DFT results

SiOCH, modeled as methylated amorphous SiO2 with 2.8 Si-CH3 and 1.4 OH per nm², full inhibitor layer of phenol (bound by phenol → C6H5O* + H*, opening a bond of the surface), A = 1.45 nm², θ = 3.4 molecules nm⁻² | r2SCAN+rVV10 (remark: this method missed its lab check on layers' densities and losses; one patch of a glass that a learned potential made; the slab may have a lower form; this layer may not form) | mean reaction energy, ΔE_rxn, per molecule -0.80 eV
splitting of a free CuClBr molecule into neutral CuBr and Cl fragments | ωB97M-V//ωB97X-D3(BJ) (remark: not checked against measurements; the double hybrid and the other functionals disagree) | bond dissociation energy D_0 2.52 eV
a free-standing (011) film of 5 cation layers cut from polar orthorhombic (Pmn21) HfO2, indexed on a 3.4 × 5.1 × 3.8 Å cell, with 1 × (F⁻ added on the positive face and O replaced by F on the negative face) per 43 Å² cell | r2SCAN on r2SCAN+rVV10 geometries (remark: not checked against measurements; includes the effect of the field from its faces' net charge; it may have no barrier to the lower form; only metastable) | surface excess energy per unit area, averaged over the top and bottom surfaces and referenced to the crystal and free HF and H2O at 0 K 0.830 J m-2 | excess energy over the bulk monoclinic (P21/c) polymorph and free HF and H2O molecules at 0 K 350.2 meV per cation
dissociative electron attachment to gas-phase FeBr(CO) producing FeBr⁻ and CO | r2SCAN-D4//ωB97X-D3(BJ) (remark: not checked against measurements) | 0 K thermochemical limit for the reaction 0.43 eV
amorphous multicomponent oxide with In, Ga and Zn cations in a mole ratio of 2:1:3, O atom (bonded to 3 In and 1 Zn; 2.89 Å from the defect) at an O vacancy holding two H (charge 0; as two H on metals; the missing O was bonded to 1 In and 2 Zn; nearest metals Zn at 2.2 Å, In at 2.2 Å, Zn at 2.4 Å, In at 2.9 Å and Zn at 3.2 Å) | LAK on r2SCAN geometries (remark: such values missed their lab check; a learned potential made the glass) | C_Q(¹⁷O) 2.79 MHz
Ti substituting for Al at the Σ3 (111)[1-10] symmetric tilt grain boundary in CsCl-type NiAl, 1.76 solute atoms per nm² | DFT (r2SCAN) (remark: not checked against measurements) | segregation energy from the same sort of site in bulk NiAl (negative if bound) at the most stable site -0.36 eV
adsorbate-free Si(100) with buckled Si-Si dimers in a p(2×2) arrangement, surface Si atom (bonded to 3 Si, and to Cl of the adsorbate; 0.3 Å below the adsorbate-free surface's top heavy atom; one of 2 alike) beside reacted WOCl4 (split into Cl2OW (on Si) and 2 × Cl (on Si)), θ = 0.85 nm⁻² | r2SCAN on r2SCAN+rVV10 geometries (remark: other products may be lower) | Bader effective charge of silicon in the ground state 0.69 e | Bader charge on Si in the core-hole state, including the charge of the hole -0.51 e | initial-state ΔBE(Si 2p3/2) range across like atoms (max − min) 0.23 eV
the gas-phase dissociation ZrCl(OEt)⁻ → Zr(OEt) + Cl⁻ | ωB97M-V//ωB97X-D3(BJ) (remark: not checked against measurements) | 0 K dissociation energy 2.62 eV